InGaAlAs₃ (Imm2) | LDA | hole effective mass mh* harmonically averaged over directions: 0.088 m_0